Computed values

Task: estimate the VASP (PBEsol) result for the 4H polytype of SiC containing 10^17 Al dopant atoms/cm³ after 1400 °C growth in a 10^−1 bar hydrogen ambient with anion share 1 followed by annealing at 1200 °C (remark: hydrogen from H2 or its compound with the anion, whichever gives it the lower chemical potential).
Answer: log10 of the holes per cm³ 16.73, log10 of the solubility per cm³ 19.85 and supersaturation -1.38 eV

Task: estimate the HSE06 defect energies in mass-action equilibrium result for CuScO2 with Mg impurities at 10^20.7 cm⁻³, obtained under growth conditions of T = 1100 °C, anion share 1 and Cu share 0.5.
Answer: log10 of the holes per cm³ 20.00

Q: What does HSE (25% exact exchange, 33% in cubic BN) defect energies in mass action give for 10^18.75 cm⁻³ Be-doped BAs from growth at 900 °C and anion share 0.5?
A: The log10 of the holes per cm³ is 18.75, the log10 of the solubility per cm³ is 19.02 and the supersaturation is -0.129 eV.

Task: estimate the VASP (PBEsol with hybrid band edges) result for WS2–WSe2 alloy (5% WSe2) doped with Ta to 10^19 cm⁻³ and grown at 525 °C, anion share 0.6 and a hydrogen partial pressure of 10^0 bar (remark: hydrogen from H2 or its compound with the anion, whichever gives it the lower chemical potential).
Answer: log10 of the holes per cm³ 17.66, log10 of the compensating charge per cm³ 13.1 and supersaturation -0.431 eV

Task: estimate the HSE (33% exact exchange) defect energies with PBEsol corrections in mass action result for 10^19.5 cm⁻³ Be-doped AlSb from growth at 900 °C and anion share 1.
Answer: log10 of the holes per cm³ 19.44

Q: What does VASP (PBEsol with hybrid band edges) give for 4H-SiC with aluminum doping of 10^19.6 cm⁻³ for a growth temperature of 1200 °C and an anion share of 0.8?
A: The log10 of the holes per cm³ is 16.48, the acceptor level is 0.354 eV, the log10 of the solubility per cm³ is 18.44 and the supersaturation is 0.558 eV.

Q: What does our DFT code (r²SCAN) give for 10^19.95 cm⁻³ Zn-doped GaSb from growth at 700 °C and anion share 0.65?
A: The log10 of the holes per cm³ is 19.95, the acceptor level is 0.0106 eV, the log10 of the compensating charge per cm³ is 14.23 and the supersaturation is -0.597 eV.

Task: estimate the VASP (PBEsol with hybrid band edges) result for 10^16.5 cm⁻³ Be-doped GaSb from growth at 700 °C and anion share 1.
Answer: log10 of the holes per cm³ 18.00, log10 of the solubility per cm³ 20.13 and supersaturation -1.12 eV